DFT results

When triclinic Mg4SnGeSi2O12 (space group P1) (+2% biaxial strain in the (100) plane) is calculated with rigid-ion Morse (force field) (remark: doubtful: it relaxed to a cell whose proportions differ from the given one's by over 8%), the average in-plane normal stress (+ tensile, − compressive) is 1.787 GPa.
We ran DFT (PBE) on trigonal YSc2N3 (space group P-3m1) (at 6 GPa) and found that its (V − V_0)/V_0 is -3.043 %.
When rhombohedral GaFeO3 (space group R-3) (-4.5% uniaxial strain along [1-100]) is calculated with DFT (PBEsol), the maximum atom-resolved spin moment is 3.837 Bohr magnetons, the energy difference ΔE with respect to the unstrained lattice is 15.94 meV per atom and the uniaxial stress (+ tensile, − compressive) is -11.37 GPa. Experiment gives unstrained GaFeO3 (Pc2_1n, Pna21) an ordered moment of 4.5 μB (for Fe, Fe2 site).
We ran PBEsol+SOC on bct tin (space group I4/mmm) and found that its density of states within about 0.2 eV of the Fermi energy is 0.540 states/eV per atom and its Fermi-surface average of v_F is 14.94 10⁵ m/s.